Simulation summary

tetragonal Sr₃Mg₄La (space group P4/mmm), Ca(Sr) defect (8-fold site), 1 in 12 by r²SCAN → density of states within about 0.4 eV of the Fermi energy 0.897 states/eV per atom
orthorhombic Fe₂Co₅Si (space group Pbam), neutral Si(Fe) defect, 32-atom cell by r2SCAN+rVV10 → density of states within about 0.4 eV of the Fermi energy 0.585 states/eV per atom, spin polarization near E_F -38.15 %, net spin magnetization integrated over the cell 47.87 μB, max. atomic spin moment m_s 3.023 μB
enargite-type Cu₃SbS₄, Li(Cu) defect (site 1 of 2), 1 in 12 by GGA-PBEsol → density of states within about 0.4 eV of the Fermi energy 0.282 states/eV per atom
Nb2MoAl9 (space group C2/m) by GGA-PBEsol → density of states within about 0.4 eV of the Fermi energy 0.273 states/eV per atom, spin polarization near E_F 10.14 %, max. atomic spin moment m_s 0.309 μB
Nb5C2 (space group P-1) by HSE → density of states within about 0.4 eV of the Fermi energy 0.452 states/eV per atom
trigonal Hf₂TiV₂S₁₀ (space group P3̄m1) by r2SCAN+rVV10 → density of states within about 0.4 eV of the Fermi energy 0.320 states/eV per atom, spin polarization near E_F 79.17 %, max. atomic spin moment m_s 1.247 μB
BaPtSi3 (space group I4mm), Au substituting for Pt, 1 in 5 by HSE → density of states within about 0.4 eV of the Fermi energy 0.279 states/eV per atom
tetragonal RuCu₄Al₁₀ (space group I4/mmm) by BEEF-vdW → density of states within about 0.4 eV of the Fermi energy 0.367 states/eV per atom
tetragonal V₄MoRh₅ (space group P4/mmm), Nb(V) defect (site 2 of 2), 25% Nb by LDA (VWN) → density of states within about 0.4 eV of the Fermi energy 0.985 states/eV per atom
hexagonal MnRhP (space group P6̄2m), Cl(P) defect (next to 3 Mn and 6 Rh), 1 in 9 by GGA-PBEsol → density of states within about 0.4 eV of the Fermi energy 0.507 states/eV per atom, spin polarization near E_F -32.28 %, net spin magnetization integrated over the cell 27.17 μB, max. atomic spin moment m_s 3.206 μB
orthorhombic Ti₄Nb₁₂GaB₁₅ (space group Fmm2) by r²SCAN → density of states within about 0.4 eV of the Fermi energy 0.287 states/eV per atom
monoclinic Pd₈CuIn₂ (space group C2/m) by r2SCAN+SOC → density of states within about 0.4 eV of the Fermi energy 0.564 states/eV per atom